r²SCAN+rVV10 predicts that C<sub>8</sub>H<sub>6</sub>Br<sub>2</sub>CuN<sub>2</sub> (C2/m) has an elastic constant (C44) of 18.5 GPa, an elastic constant (C55) of 6.5 GPa, an elastic constant (C66) of 5.2 GPa, an elastic constant (C15) of -2.9 GPa, an elastic constant (C25) of 1.1 GPa and an elastic constant (C35) of 3.9 GPa.

DFT-r2SCAN predicts that Pd<sub>16</sub>Se<sub>7</sub> (I-43m) has an elastic constant (C11) of 169 GPa, an elastic constant (C12) of 107 GPa and an elastic constant (C44) of 26.3 GPa.

r²SCAN+U predicts that HfVO<sub>4</sub> (P2/c) has an elastic constant (C11) of 470 GPa, an elastic constant (C12) of 151 GPa, an elastic constant (C13) of 162 GPa, an elastic constant (C22) of 324 GPa, an elastic constant (C23) of 189 GPa and an elastic constant (C33) of 434 GPa.

r²SCAN+rVV10 predicts that rhombohedral Sb (R-3m) has an elastic constant (C11) of 104 GPa, an elastic constant (C12) of 25.8 GPa, an elastic constant (C13) of 23.2 GPa, an elastic constant (C33) of 42.5 GPa, an elastic constant (C44) of 38.4 GPa and an elastic constant (C14) of -23.2 GPa. Measurements on it find a C11 of 101.3 GPa (single crystal, 295 K), a C12 of 30.9 GPa (single crystal, 298 K), a C13 of 29.2 GPa (single crystal, 295 K), a C33 of 42.7 GPa (trigonal, single crystal, 298 K, adiabatic) and a C44 of 39.6 GPa (trigonal, single crystal, 298 K).

DFT-r2SCAN predicts that ordered Ge<sub>0.5</sub>Si<sub>0.5</sub> (C2/m) has an elastic constant (C11) of 135 GPa, an elastic constant (C12) of 42.9 GPa, an elastic constant (C13) of 52.7 GPa, an elastic constant (C22) of 167 GPa, an elastic constant (C23) of 25.3 GPa and an elastic constant (C33) of 166 GPa.

DFT-r2SCAN gives Rb<sub>2</sub>Li<sub>14</sub>Pb<sub>3</sub>O<sub>14</sub> (Immm) an elastic constant (C11) of 170 GPa, an elastic constant (C12) of 51.4 GPa, an elastic constant (C13) of 59.8 GPa, an elastic constant (C22) of 125 GPa, an elastic constant (C23) of 40.1 GPa and an elastic constant (C33) of 136 GPa.

DFT-r2SCAN predicts that Al<sub>2</sub>TiO<sub>5</sub> (aluminum titanate) (Cmc2<sub>1</sub>) has an elastic constant (C11) of 374 GPa, an elastic constant (C12) of 168 GPa, an elastic constant (C13) of 152 GPa, an elastic constant (C22) of 360 GPa, an elastic constant (C23) of 92.0 GPa and an elastic constant (C33) of 350 GPa.

r²SCAN+rVV10 gives C<sub>6</sub>H<sub>8</sub>Cu<sub>2</sub>Mo<sub>3</sub>N<sub>6</sub>O<sub>10</sub> (P-1) an elastic constant (C44) of 8.9 GPa, an elastic constant (C55) of 15.2 GPa, an elastic constant (C66) of 18.1 GPa, an elastic constant (C14) of 0.5 GPa, an elastic constant (C15) of -6.6 GPa and an elastic constant (C16) of -0.3 GPa.

r²SCAN+U gives Y<sub>2</sub>FeCrO<sub>6</sub> (P2<sub>1</sub>/c) an elastic constant (C44) of 121 GPa, an elastic constant (C55) of 91.8 GPa, an elastic constant (C66) of 97.1 GPa, an elastic constant (C15) of -2.1 GPa, an elastic constant (C25) of -1.0 GPa and an elastic constant (C35) of 3.9 GPa.

DFT-r2SCAN predicts that Sc<sub>6</sub>Ni<sub>7</sub>Zn<sub>16</sub> (Fm-3m) has an elastic constant (C11) of 151 GPa, an elastic constant (C12) of 102 GPa and an elastic constant (C44) of 78.7 GPa.

r²SCAN+U predicts that MnCrF<sub>4</sub> (P2<sub>1</sub>/c) has an elastic constant (C44) of 32.4 GPa, an elastic constant (C55) of 24.5 GPa, an elastic constant (C66) of 63.3 GPa, an elastic constant (C15) of 14.2 GPa, an elastic constant (C25) of -3.1 GPa and an elastic constant (C35) of 17.7 GPa.

DFT-r2SCAN predicts that YAlO2S (P4mm) has an elastic constant (C11) of 254 GPa, an elastic constant (C12) of 113 GPa, an elastic constant (C13) of 64.9 GPa, an elastic constant (C33) of 189 GPa, an elastic constant (C44) of 52.0 GPa and an elastic constant (C66) of 132 GPa.

DFT-r2SCAN predicts that Mo3FeNiN (P213) has an elastic constant (C11) of 387 GPa, an elastic constant (C12) of 211 GPa and an elastic constant (C44) of 142 GPa.

r²SCAN+rVV10 predicts that CrTe<sub>3</sub> (chromium tritelluride) (P2<sub>1</sub>/c) has an elastic constant (C44) of 26.0 GPa, an elastic constant (C55) of 19.3 GPa, an elastic constant (C66) of 11.3 GPa, an elastic constant (C15) of -8.4 GPa, an elastic constant (C25) of -3.0 GPa and an elastic constant (C35) of -15.0 GPa.

r²SCAN+rVV10 predicts that SmOBr (samarium oxybromide) (P4/nmm) has an elastic constant (C11) of 151 GPa, an elastic constant (C12) of 44.1 GPa, an elastic constant (C13) of 29.7 GPa, an elastic constant (C33) of 21.4 GPa, an elastic constant (C44) of 29.4 GPa and an elastic constant (C66) of 57.8 GPa.

DFT-r2SCAN gives CoPt<sub>2</sub> (Cmcm) an elastic constant (C44) of 131 GPa, an elastic constant (C55) of 114 GPa and an elastic constant (C66) of 111 GPa.

DFT-r2SCAN predicts that TiSn(PO<sub>4</sub>)<sub>2</sub> (P2<sub>1</sub>/m) has an elastic constant (C44) of 43.3 GPa, an elastic constant (C55) of 34.8 GPa, an elastic constant (C66) of 15.1 GPa, an elastic constant (C15) of 21.0 GPa, an elastic constant (C25) of 19.8 GPa and an elastic constant (C35) of 25.6 GPa.

r²SCAN+rVV10 gives C<sub>14</sub>H<sub>16</sub>N<sub>14</sub>Zn (C2/m) an elastic constant (C46) of -2.1 GPa.

r²SCAN+U predicts that Cr<sub>2</sub>Ti<sub>5</sub>O<sub>13</sub> (P-1) has an elastic constant (C24) of -22.7 GPa, an elastic constant (C25) of -18.1 GPa, an elastic constant (C26) of 2.0 GPa, an elastic constant (C34) of -17.5 GPa, an elastic constant (C35) of 0.7 GPa and an elastic constant (C36) of 22.2 GPa.

DFT-r2SCAN gives Li<sub>3</sub>NpS<sub>4</sub> (P2/c) an elastic constant (C46) of -3.9 GPa.

DFT-r2SCAN gives Bi<sub>4</sub>MgO<sub>8</sub> (P1) an elastic constant (C44) of 53.1 GPa, an elastic constant (C55) of 20.8 GPa, an elastic constant (C66) of 40.4 GPa, an elastic constant (C14) of -22.5 GPa, an elastic constant (C15) of -14.8 GPa and an elastic constant (C16) of 3.5 GPa.

DFT-r2SCAN predicts that Ta4W3Pd (Pmmm) has an elastic constant (C44) of 105 GPa, an elastic constant (C55) of 75.2 GPa and an elastic constant (C66) of 84.7 GPa.

DFT-r2SCAN gives Np(SeO3)2 (P21/c) an elastic constant (C46) of 7.3 GPa.

DFT-r2SCAN gives Sc2Ni2Al (Immm) an elastic constant (C11) of 195 GPa, an elastic constant (C12) of 78.0 GPa, an elastic constant (C13) of 96.5 GPa, an elastic constant (C22) of 228 GPa, an elastic constant (C23) of 66.2 GPa and an elastic constant (C33) of 159 GPa.